Crystal  System  Theory  Remark  Arrhenius activation energy of the reaction from the adsorbed state (250 °C) [eV]  Log10 of the rate constant of the reaction from the adsorbed state in s⁻¹ (250 °C)
amorphous SiO2 surface with an OH density of 4.1 nm⁻²  reaction O-H* + Hf(OiPr)4 → O-Hf(OiPr)3* + iPrOH (Hf(OiPr)4 = tetraisopropoxohafnium) at a full inhibitor layer of (dimethylamino)trimethylsilane (bound by SiMe3(NMe2) + H* → SiC3H9* + C2H7N; 2.8 per nm²), less one molecule per cell,, 1.45 nm² slab cell, gas phase at 10 Pa  transition-state theory on optB88-vdW//r2SCAN+rVV10  not checked against measurements; crowded by its periodic images; from a constrained structure, not a true saddle; one patch of a glass that a learned potential made; the slab has a lower form; with estimated vibrations  0.11  9.8